Formula & Symmetry & System & Method & Remark & Resonance frequency for phonon scattering [THz] \\
\hline
cubic diamond (C) & - & substitutional O, charge-neutral, N↑ − N↓ = 2 & PBEsol (partly with r²SCAN force constants) + T-matrix & not checked against measurements; leaves out scattering by the defect's spin or reorientation; from a small supercell, whose images affect the defect strongly & 12 \\
wurtzite AlN & P6$_{3}$mc & Ag atom occupying an Al lattice site, charge state -2 & PBEsol (partly with r²SCAN force constants) + T-matrix & not checked against measurements; the defect's scattering is probably a little low; a weak resonance can come from the cell's size; from a small supercell, whose images affect the defect strongly & 2.4 \\
β-SiC & - & Fe atom occupying a Si lattice site, -1 charge state with 5 unpaired e⁻ & r²SCAN + T-matrix & not checked against measurements; the defect's scattering is probably a little low; a weak resonance can come from the cell's size; leaves out scattering by the defect's spin or reorientation & 6.2 \\
diamond cubic Si & Fd$\bar{3}$m & substitutional Gd, charge state +1, Gd relaxed off-center & HSE06 (partly with r²SCAN force constants) + T-matrix & not checked against measurements; from a small supercell, whose images affect the defect strongly & 1.4 \\
β-Si$_{3}$N$_{4}$ & - & Ge atom occupying a Si lattice site, neutral charge state & PBEsol (partly with r²SCAN force constants) + T-matrix & not checked against measurements; this method makes the pure crystal's conductivity far too high & 5.0 \\